Computed values

In2TeSe [R3m] by r2SCAN+D3(BJ) (remark: doubtful: it includes the strain energy of another functional's geometry) => formation energy -0.54 eV/atom